BeAg2GeSe4 (I-4), Bi substituting for Se, 1 in 16
functional: DFT (PBEsol)
remark: doubtful
energy of substitution: 1.89 eV

chalcopyrite ZnSnP2 (I-42d), Na substituting for Sn, 1 in 8
functional: HSE06 hybrid DFT
remark: doubtful: it includes the strain energy of another functional's geometry
energy of substitution: 2.17 eV

CsTaP2O8 (C2/m), Cl substituting for O (site 2 of 3), 1 in 24
functional: DFT-LDA
remark: doubtful: it includes the strain energy of another functional's geometry
energy of substitution: 3.52 eV

Cu7Zn (Fm-3m), gallium at the zinc position, site fraction 1/4
functional: DFT (PBEsol)
energy of substitution: -0.20 eV

TiMnCu4Ga2 (P4/mmm), Hf substituting for Ti, 1 in 4
functional: r2SCAN meta-GGA
energy of substitution: 0.09 eV

RuWO5 (Amm2), selenium at the oxygen position (next to 2 Ru and 1 W), site fraction 1/20
functional: r2SCAN meta-GGA
remark: doubtful: two programs disagree under PBEsol
energy of substitution: 3.53 eV

Y2PtAl6Ge4 (R-3m), zinc at the germanium position (7-fold site), site fraction 1/16
functional: PET-OMat-S (machine-learned potential)
energy of substitution: 0.70 eV

kesterite-type Cu2ZnGeTe4, scandium at the copper position (site 2 of 2), site fraction 1/8
functional: vdW-DF2
remark: doubtful: it includes the strain energy of another functional's geometry
energy of substitution: -1.93 eV

SrBi2O6 (P-31m), yttrium at the strontium position, site fraction 1/6
functional: DFT (PBEsol)
energy of substitution: -1.61 eV

CdHg2S3 (C2), bismuth at the mercury position, site fraction 1/8
functional: MACE-MPA-0+D3(BJ) (machine-learned potential)
energy of substitution: -0.25 eV

Mg9InSn2 (P4/mmm), lead at the indium position, site fraction 1/4
functional: PET-OMat-S (machine-learned potential)
energy of substitution: 0.11 eV

Sr2Pt4AlGe3 (P-4m2), In substituting for Ge (4-fold site), 1 in 12
functional: DFT-LDA
remark: doubtful: it includes the strain energy of another functional's geometry
energy of substitution: 0.44 eV

Ag3In4Sn (P3m1), Ga substituting for In (next to 3 Ag and 9 In), 1 in 16
functional: r²SCAN+rVV10+SOC
remark: doubtful: it includes the strain energy of another functional's geometry
energy of substitution: 0.14 eV

bcc Fe (Im-3m), Pd substituting for Fe, 1 in 32
functional: MACE-MPA-0 (machine-learned potential)
energy of substitution: 0.48 eV

CaRh2GaSi (I4mm), tin at the gallium position, site fraction 1/5
functional: BEEF-vdW
energy of substitution: 0.48 eV

Sr2NbN3 (C2/c), hafnium at the niobium position, site fraction 1/4
functional: HSE06 hybrid DFT
energy of substitution: 1.53 eV